Computed values

* CeScO2Se (space group P4mm): r2SCAN electron effective mass 3.30 m_e
* BaCu₄S₄ (space group I4/m): r2SCAN bulk modulus 77 GPa